Calculated properties

formula	space group	system	method	remark	result
electron attachment to an isolated W(OH)3 molecule with dissociation into neutral W(OH)2 and the OH⁻ anion	-	-	B2GP-PLYP-D3(BJ)//ωB97X-D3(BJ)	not checked against measurements; a ground state's spin is unsure	thermochemical threshold E_th(0 K) 2.46 eV
O vacancy with added 2 F near the interface of Al2O3 on Al0.25Ga0.75N(0001)	-	1.1 Å into the amorphous Al2O3 from interface 2, the N face, (000-1), of Al0.25Ga0.75N against Al2O3	HISS	one site in one model; the defect moves or rebonds away from this site; not checked against measurements	energy released on binding 2 free F atoms at constant charge 0 10.81 eV; binding energy (positive if bound) relative to 2 free F atoms (Fermi level at mid-gap of Al0.25Ga0.75N) 10.81 eV; binding energy (positive if bound) relative to 2 free F atoms (Fermi level at the CBM of Al0.25Ga0.75N) 10.71 eV
zinc blende GaN with Zn on 8.33% of the cation sites and Si on 8.33% of the cation sites	-	stress-free, one quasi-random Ga40Zn4Si4N48 cell	DFT-LDA	not checked against measurements	energy difference from the wurtzite phase, E − E_wurtzite -16.6 meV per formula unit
oxygen vacancy in amorphous In–Ga–Zn–O (In:Ga:Zn = 3:2:1)	-	174-atom sample no. 7	r2SCAN meta-GGA	a learned potential made the glass; not checked against measurements; the RPA puts such levels lower in energy	E_c − E(+2/0), lowest-energy site for each charge state -0.32 eV
B1-phase AlN with Ca occupying 12.5% and Ti occupying 12.5% of cation sites	-	stress-free, one quasi-random Al36Ca6Ti6N48 cell	HSE06 on r2SCAN+rVV10 geometries	not checked against measurements	valence band offset relative to the wurtzite phase (anion-aligned) 0.14 eV; LUMO level relative to the wurtzite phase's LUMO, aligned at the anions -0.17 eV
oxygen vacancy in amorphous mixed In–Zn oxide, metal ratio In:Zn = 1:2	-	156-atom sample no. 1	HSE06 (relaxed in HSE06) + transition-state theory with r2SCAN prefactors	a learned potential made the glass; not checked against measurements; the highest saddle's energy is only estimated	activation energy of the defect diffusion coefficient, charge +2, 100–400 °C 1.37 eV; log₁₀(D₀ / cm² s⁻¹) for charge state +2, 100–400 °C -1.5
an isolated pair of neutral S and Sc atoms	-	lowest electronic state found, relative to the separate atoms	scalar-relativistic PBE0	not checked against measurements	V(r = 1 Å) 74.67 eV; V(r = 1.1 Å) 47.36 eV; V(r = 1.2 Å) 30.82 eV; V(r = 1.3 Å) 19.57 eV; V(r = 1.4 Å) 11.55 eV; V(r = 1.5 Å) 5.630 eV
one excess Y atom in hydrogenated a-SiN at 20 at.% H	-	charge +3, Fermi level at mid-gap, mean over cells' lowest sites	r2SCAN meta-GGA	not checked against measurements; the glass is a bond-switching model	formation energy in the Y-rich limit (bulk Y reference) 0.06 eV; incorporation energy relative to an isolated Y atom -4.05 eV
Si(100)-(2×1), with one OH and one H on each dimer, and every OH on the same side of the row	-	full inhibitor layer of butanethiol (bound by BuSH + OH* → C4H9S* + H2O), 1.18 nm² cell, 3.4 molecules per nm²	HSE06-D3(BJ)//r2SCAN+rVV10	r2SCAN+rVV10 missed its lab check on layers' densities and losses; this layer may not form	mean energy of reaction per molecule -0.34 eV; reaction energy for re-adsorption of the most weakly bound molecule -0.27 eV
fcc Al Σ9 (221)[1-10] symmetric tilt GB	-	-	r2SCAN meta-GGA	-	largest cavity radius, center to nearest nucleus 2.22 Å
fluorinated β-Ga2O3(010), with 2.9 terminal F and 8.7 bridging F per nm²	-	etch step HBr(g) → Br (on 1 Ga) + H (on 1 O) (HBr splitting its H-Br bond, starting over Ga and O), 1.37 nm² cell	HSE06-D3(BJ)//r2SCAN+rVV10	not checked against measurements; the surface is metastable, as it has a lower form	activation energy from the adsorbed state 0.51 eV; TS energy relative to isolated reactants -0.17 eV; E_a,rev 0.62 eV
gaseous PtCl2	-	name: platinum dichloride	binary-encounter-Bethe (BEB) theory on Hartree-Fock orbitals with an ωB97M-V threshold	not checked against measurements; Hartree-Fock's electronic state may differ from DFT's	Maxwellian electron-impact ionization rate coefficient at T_e = 2 eV 1.4e-16 m³/s; Maxwellian electron-impact ionization rate coefficient at T_e = 3 eV 1.5e-15 m³/s; Maxwellian electron-impact ionization rate coefficient at T_e = 5 eV 1.2e-14 m³/s; Maxwellian electron-impact ionization rate coefficient at T_e = 10 eV 6.9e-14 m³/s
Ti-Al compound TiAl3	#139	Pd at the Al position, the lowest of the inequivalent sites	optB86b-vdW on r2SCAN geometries	not checked against measurements	dissolution energy of Pd with elemental bulk Pd and Al as reference states -0.19 eV
hydroxylated α-Al2O3(0001) (15.3 bridging OH/nm²)	-	surface O atom (bonded to H and Al, and to Sn of the adsorbate; donating an H bond to O; 0.7 Å above the adsorbate-free surface's top heavy atom) beside intact adsorbed SnF4, coverage 0.73 per nm²	HSE06 ΔSCF on r2SCAN+rVV10 geometries	its lab check passed, but had no case like this; at best metastable, as a reacted form is lower; a bond of the surface opens	O 1s XPS binding energy referred to the vacuum level of the surface before adsorption and calibrated to a single measured peak 535.87 eV; O 1s core-level shift with respect to the substrate line 1.71 eV
Zr adatom on free-standing graphene with a hexavacancy (one six-membered ring missing) whose 6 rim atoms are replaced by N	-	where it lands	r2SCAN+rVV10	-	Bader charge on the Zr atom 1.77 e; site-projected moment of Zr (Hirshfeld scheme) 1.37 Bohr magnetons; N↑ − N↓ 2 Bohr magnetons; distance of closest approach between Zr and N atoms 2.21 Å
charge-compensated Gd/Ga co-doped polar orthorhombic ZrO2 (Pca2_1) with Gd on 3.12% and Ga on 3.12% of cation sites and vacancies on 1.56% of O sites	-	stress-free, one quasi-random Zr30GdGaO63 cell, uniform polarization reversal with oxygen crossing the cation planes, through Pbcm	DFT (PBEsol)	the same calculation in r2SCAN+rVV10 missed its lab check; real films switch at far lower fields	intrinsic switching field from the maximum slope of the energy path, forward 13.9 MV/cm; E_c (intrinsic, max. path slope, backward) 13.3 MV/cm
a-InGaZnO4	-	O atom (neighbours Ga at 1.83 Å (which has 4 O), In at 2.11 Å (6 O), In at 2.18 Å (5 O)), defect-free, quenched sample 8, 1 eV broadening, energy scale calibrated to ZnO's measured peak	r2SCAN with a full core hole	not checked against measurements; a learned potential made the glass	X-ray absorption cross-section σ at O K-edge peak 1 of 2 0.91 Mb; O K-edge XANES peak height (absolute cross section, 2nd of 2 peaks) 0.94 Mb
amorphous mixed oxide of indium, gallium and zinc in the atomic proportions 4:1:1	-	O atom (bonded to 4 In; 3.76 Å from the defect) at interstitial H (charge -1; as a hydroxyl; nearest metals In at 2.6 Å, In at 2.6 Å, Zn at 2.7 Å, In at 2.8 Å and In at 2.8 Å)	r2SCAN meta-GGA	such values missed their lab check; a learned potential made the glass; metals trap two of the electrons, and in HSE06 such forms are almost never as stable as charge +1; the sign means little, as η is near 1	¹⁷O NMR quadrupolar coupling parameter C_Q -1.35 MHz; EFG tensor asymmetry 1
H2 adsorbed on Ir(111)	-	-	rev-vdW-DF2	-	hydrogen–hydrogen bond length in the adsorbate 0.75 Å
gaseous SnMeEt	-	name: ethyl(methyl)tin	ωB97M-V//ωB97X-D3(BJ)	-	energy change on structural relaxation of the cation after vertical ionization -0.35 eV; energy of the relaxed anion relative to the anion at the neutral geometry -0.06 eV
Cu in place of one Si atom 0.4 Å below the Si-terminated NbSi2(10-12) surface	-	-	r2SCAN+rVV10 on rescaled rev-vdW-DF2 geometries	the same calculation in rev-vdW-DF2 missed its lab check on pure metals	substitution energy E_sub (Cu on the Si site, elemental solid reference states) 1.47 eV; E_seg (vs. equivalent site 4.1 Å deep, negative when this site is preferred) -0.12 eV
amorphous SiO2 with 4.1 OH per nm²	-	C atom (in a molecule with no bond to the surface; bonded to 3 H and C; one of 3 alike) of intact adsorbed NEt3, coverage 0.69 per nm²	r2SCAN ΔSCF on r2SCAN+rVV10 geometries	not checked against measurements; one small patch, and a learned potential made the glass; the surface is metastable, as it has a lower form; at best metastable, as a reacted form is lower	core-level C 1s binding-energy shift (relative to C bonded to 3 H and C in gaseous NEt3) 0.00 eV; initial-state part of the C 1s shift (relative to C bonded to 3 H and C in gaseous NEt3) 0.61 eV; final-state (screening) part of the C 1s shift (relative to C bonded to 3 H and C in gaseous NEt3) -0.61 eV
amorphous mixed oxide of indium, gallium and zinc in the atomic proportions 5:1:6	-	O atom (neighbours Zn at 1.97 Å (which has 4 O), Zn at 2.06 Å (5 O), In at 2.09 Å (6 O)), defect-free, quenched sample 3, 1 eV broadening, energy scale calibrated to ZnO's measured peak	r2SCAN with half a core hole	such values missed their lab check; a learned potential made the glass	leading-edge position of the O K-edge XAS at σ_abs = 0.25 Mb 531.11 eV; E_centroid (O K-edge XAS, 528–548 eV) 538.23 eV; E_peak (O K-edge XAS, peak 1 of 5) 532.9 eV; O K-edge photoabsorption peak location (no. 2 of 5) 535.9 eV; O K-edge XAS peak energy E_peak (3rd of 5) 538.2 eV; energy of the 4th of 5 peaks in the oxygen K-edge X-ray absorption spectrum 541.4 eV
Ta	#229	Ta-site Cr at the energy barrier top for 1/2[1-11] shear on (110)	r2SCAN meta-GGA	not checked against measurements	ΔE_seg (site adjacent to the fault plane, nearest position, negative = segregation favored) 0.037 eV; E_seg at the most stable site near the fault, negative for binding 0.016 eV; Δγ per 1% of sites (dilute random solution estimate) 4.2 mJ/m²